crystal, system, method, remark, passivation reaction energy (negative if exothermic) exchanging atoms with N2 molecules and Ge (Fermi level at mid-gap of Ge) [eV]
substitutional N on a threefold-coordinated Ge site with three Ge neighbors near the Al2O3/Ge(001) interface, "0.3 Å below the upper Al2O3/Ge(001) interface (interface 1), in the Ge", HISS, one site in one model; includes a wider rearrangement of the stack; not checked against measurements, 2.21